Computed values

Task: estimate the rev-vdW-DF2 result for the reaction Pt(CH3)2(cod)* + H* → Pt(CH3)(cod)* + CH4* on Pt(111) (cod: 1,5-cyclooctadiene).
Answer: Pt-C bond length in the transition state (breaking bond) 2.35 angstrom, C-H bond length in the transition state (forming bond) 1.53 angstrom, magnitude of the imaginary frequency at the transition state in the rigid-slab approximation 681 cm^-1, net charge on the adsorbate at the saddle point (Bader partitioning) 0.53 e and ZPVE correction to the forward barrier height -0.02 eV